First-principles data

polar o-HfO2 (101) (bulk Pmn2_1, free-standing slab, 6 cation layers), surfaces labeled by the direction of P in the as-cut film, nothing adsorbed, axes of the 3.4 × 5.1 × 3.8 Å cell | r2SCAN on r2SCAN+rVV10 geometries (remark: not checked against measurements) | energy of the uncleaved crystal above the bulk monoclinic phase (space group P21/c): 125.0 meV per cation